Calculated properties

1. HfTeO5 [No. 15], at 600 K: r2SCAN meta-GGA lattice thermal conductivity (a) 8.8 W/(m K), lattice thermal conductivity (b) 4.6 W/(m K), lattice thermal conductivity (c) 4.2 W/(m K)
2. Na5Gd4Si4O16F [No. 82]: r²SCAN and HSE06 (remark: signs depend on the cell's orientation) piezoelectric stress coefficient (e14) -0.07 C/m², piezoelectric stress coefficient (e15) -0.01 C/m², piezoelectric stress coefficient (e31) -0.20 C/m², piezoelectric stress coefficient (e36) -0.20 C/m²